[r2SCAN+rVV10] 3-atom Rh cluster on the bare m-WO3(001) surface, minimum-energy surface-parallel geometry (remark: the flat form isn't level): minimum Rh-Rh interatomic distance in the cluster = 2.39 Å, nearest-neighbour distance to surface O = 2.01 Å, overall charge state of the cluster from Bader charge analysis = 1.26 e, cluster net spin magnetic moment from Hirshfeld analysis = 2.0 μB, cluster/support interaction energy with the isolated cluster kept at its adsorbed geometry (positive for attraction) = 5.23 eV